compound & space group & method & remark & ΔEf [eV atom⁻¹] \\
\hline
C2N4O4Te3 & C2/c & r2SCAN & doubtful: it includes the strain energy of another functional's geometry & 0.41 \\